Task: estimate the DFT-HSE06 result for a C dangling bond (backed by three Si) with added F near the interface of Al2O3 on 4H-SiC(0001) (1.0 Å into the 4H-SiC from interface 2, the C face, (000-1), of 4H-SiC against Al2O3) (remark: one site in one model; the site was built around H, so may be tight; a lower structure may be missing; not checked against measurements).
Answer: binding energy (positive if bound) relative to interstitial F 4.8 Å into the 4H-SiC (Fermi level at the VBM of 4H-SiC) 4.12 eV